With rev-vdW-DF2, we obtain for CCHCHCCCHCC adsorbed on the Ir(211) surface a shortest C-Ir distance (adsorbate C, surface Ir) of 1.92 angstrom and a longest C-C bond length in the adsorbate of 1.49 angstrom.
Calculations on Al/Ir-terminated IrAl(110) with adsorbed CH<sub>2</sub>N with rev-vdW-DF2 yield a shortest C-Ir distance (adsorbate C, surface Ir) of 2.22 angstrom, a shortest N-Al distance (adsorbate N, surface Al) of 1.87 angstrom, a shortest N-Ir distance (adsorbate N, surface Ir) of 2.09 angstrom, a maximum C-H bond length within the adsorbate of 1.10 angstrom and an intra-adsorbate C–N bond length of 1.37 angstrom.